DFT results

Calculations on Sr<sub>2</sub>Al<sub>3</sub>Zn (No. 166) with GGA-PBEsol yield an average DOS within approximately ±0.2 eV of the Fermi level of 0.562 states/eV per atom, a polycrystalline shear modulus in the Voigt-Reuss-Hill approximation of 37.35 GPa, a Young's modulus E in the Hill approximation of 89.68 GPa, a c<sub>11</sub> of 102.0 GPa, a c<sub>12</sub> of 27.30 GPa and a c<sub>13</sub> of 21.68 GPa. With PET-MAD-S 1.6 (machine-learned potential), we obtain for Tl<sub>2</sub>CaGeS<sub>4</sub> (No. 121) (remark: doubtful: the cell is unstable against strain in DFT) a c<sub>11</sub> of 47.34 GPa, a c<sub>12</sub> of 11.37 GPa, a c<sub>13</sub> of 18.55 GPa, a c<sub>33</sub> of 73.72 GPa and a c<sub>44</sub> of -2.30 GPa. With PBEsol+DMFT, we obtain for WRu<sub>2</sub>In (No. 123) a largest long-lived d-shell local moment in the paramagnetic state of 0.141 μ_B, a largest equal-time local magnetic moment of any d shell of 1.508 μ_B and a quasiparticle mass enhancement 1/Z of 1.143. With r2SCAN meta-GGA, we obtain for Hf<sub>2</sub>SnS<sub>3</sub>Te<sub>3</sub> (No. 156) an average DOS within approximately ±0.2 eV of the Fermi level of 0.202 states/eV per atom. With r2SCAN+rVV10, we obtain for HfMn<sub>2</sub>S<sub>6</sub> (No. 164) a crystallographic density D<sub>x</sub> of 4.524 g/cm³, a mean nearest-neighbour distance of 2.415 Å, an a of 3.472 Å, a c of 16.90 Å and a mean distance d<sub>avg</sub> of the 6 nearest atoms from the Hf site of 2.508 Å. With GGA-PBEsol, we obtain for RbBiO<sub>2</sub> (No. 15) (remark: doubtful) a mean nearest-neighbour distance of 2.275 Å and a conventional unit-cell parameter β of 124.0 °. With r2SCAN meta-GGA, we obtain for Ba2Ga (I4/mcm) an average DOS within approximately ±0.2 eV of the Fermi level of 0.875 states/eV per atom, a directionally averaged bare plasma frequency of 2.610 eV, a ħω_p,ab of 2.343 eV, a free-carrier plasma energy in the c direction of 3.075 eV, an orientation-averaged ρλ product of 30.71 10⁻¹⁶ Ω m² and a (ρλ)_ab of 38.14 10⁻¹⁶ Ω m². With r2SCAN meta-GGA, we obtain for NaPd<sub>2</sub>H (No. 227) a V/N of 15.9 A^3/atom.